Compound; Space group; Case; Method; Remark; Result; experiment
OH-terminated amorphous InGaZnO4 (6.9 OH nm⁻²); -; "band of the Si-H stretch of SiH3 bonded to O (the 3rd highest in wavenumber of 3 such; one mode per cell) at the reacting site after the step O-H* + SiH3(NiPr2) → O-SiH3* + HNiPr2, computational cell 1.2 nm² in area"; r2SCAN+rVV10; "such values missed their lab check in r2SCAN+rVV10; one small patch, and a learned potential made the glass; the product may have lower forms"; "ω_harm 2123 1/cm; Morse-estimated fundamental ν01 2045 1/cm; harmonic frequency of the deuterated isotopologue (D replacing H) 1526 1/cm"; -
In-Zn-O in the amorphous phase (In:Zn at. ratio 1:3); -; "O atom (bonded to 1 In and 3 Zn; 2.85 Å from the defect) at an O vacancy holding one H (charge +1; as H on metal; the missing O was bonded to 2 In and 2 Zn; nearest metals Zn at 1.9 Å, Zn at 2.2 Å, In at 2.4 Å, In at 2.4 Å and Zn at 3.1 Å)"; LAK on r2SCAN geometries; "such values missed their lab check; a learned potential made the glass"; oxygen-17 quadrupolar coupling C_Q -3.00 MHz; -
(0001) surface of fluorinated α-Al2O3, 10.2 F atoms/nm²; -; ligand transfer F* + HI → I* + HF, which hands I to a top Al atom (originally bonded to 2 O and 2 F), periodic surface cell, 1.37 nm² in area; r2SCAN+rVV10; the starting site has a lower form; "Bader charge of the reacting Al atom in the activated complex 2.56 e; Bader charge of the reacting F atom in the activated complex -0.79 e; Bader charge of the reacting H atom in the activated complex 0.51 e; Bader charge of the reacting I atom in the activated complex -0.50 e"; -
surface reaction Si2H6(ads) → 2 SiH3(ads) on Si-terminated tetragonal MoSi2(112) with 4.8 Cl per nm² coadsorbed; -; slab area 1.24 × 10⁻¹⁴ cm² per cell; rev-vdW-DF2; "not checked against measurements; the surface itself rearranges; the layer rearranges into a higher form than its reference, and a lower one may exist"; reaction energy relative to isolated adsorbed species, without coadsorbate interactions -0.36 eV; -
a-InGaZnO (In:Ga:Zn = 2:1:3); -; "O atom (bonded to 1 In, 1 Ga and 1 Zn; 2.69 Å from the defect) at interstitial H (charge -1; as H on metal; nearest metals Zn at 1.7 Å, Zn at 1.9 Å, Zn at 2.5 Å, Zn at 2.8 Å and Zn at 3.1 Å)"; r²SCAN; "not checked against measurements; a learned potential made the glass; usually not the lowest form at this charge; includes a lasting rearrangement of the glass; without the cell's charged background, about 0.2 eV higher per unit of positive charge; with the core hole its sign may differ"; "initial-state O 1s core-level shift (CLS) from the mean O binding energy in the defect-free film -0.12 eV; initial-state O 1s core-level shift (CLS) from the same atom's binding energy in the pristine structure -0.17 eV"; -
ceria (CeO2); Fm-3m, #225; Ca_Ce defect; DD-RSH-CAM; r2SCAN misplaces the host's 4f levels; "(1+/2+) defect level above the top of the valence band 0.94 eV; (1+/2+) defect level below the bottom of the conduction band 4.19 eV; (2−/1+) defect level above the top of the valence band 1.73 eV; (2−/1+) defect level below the bottom of the conduction band 3.40 eV"; -
C; Fd-3m; Ge on C's site next to a vacancy of C, charge -1, spin 1/2, about C2h symmetry, nucleus: C with 4 C at 1.52 to 1.56 Å, 1.52 Å from the atom with the most spin, mean of 4 alike; HSE06; -; "isotropic ¹³C hyperfine coupling constant -7.41 MHz; anisotropic ¹³C HFC A_aniso (A∥ = A_iso + 2A_aniso) 1.56 MHz; N↑ − N↓ in the atom's Voronoi cell 0.005 electrons; PAW-sphere s spin population of the atom -0.001 electrons; p-projected spin magnetization within the atom's PAW sphere 0.003 electrons"; -
cubic Co; Fm-3m, #225; (335) surface, off-cut from (111), not reconstructed; RPBE on rescaled PBEsol geometries; not checked against measurements; work function 4.5 eV; Co (fcc, Fm-3m): work function 5 eV
entrance-channel complex of the protolysis NbI5(g) + HN(CH3)2(g) → Nb(N(CH3)2)I4(g) + HI(g); -; singlet state; PW6B95-D3(BJ)//ωB97X-D3(BJ); not checked against measurements; 298 K enthalpy referenced to the isolated reactants -103.6 kJ/mol; -
Ta4N5; I4/m; Na migration by the interstitial mechanism; PBEsol on r2SCAN geometries; "not checked against measurements; a lower path may be missing"; "Em along [001] 5.94 eV; upper bound on the barrier to 3D long-range migration, Em 5.94 eV; solution energy at the highest saddle point, relative to bulk Na 6.45 eV"; -
tetragonal SrTiO3; I4/mcm; Tc on Ti's site, charge +1, spin 1, about C1 symmetry, nucleus: O with 1 Tc at 1.89 Å, 1 Ti at 2.09 Å and 2 Sr at 2.70 to 2.72 Å, 1.89 Å from the atom with the most spin, mean of 2 alike; HSE06; some of the distortion may be the host's own; p-projected spin magnetization within the atom's PAW sphere 0.043 electrons; -
rutile TiO2; P42/mnm; F on O's site next to F on O's site, charge 0, spin 1, about C2 symmetry, nucleus: Ti with 6 O at 1.87 to 2.03 Å, 2.87 Å from the atom with the most spin, mean of 2 alike; DD-PBE0 on HSE06 geometries; -; N↑ − N↓ in the atom's Voronoi cell 0.103 electrons; -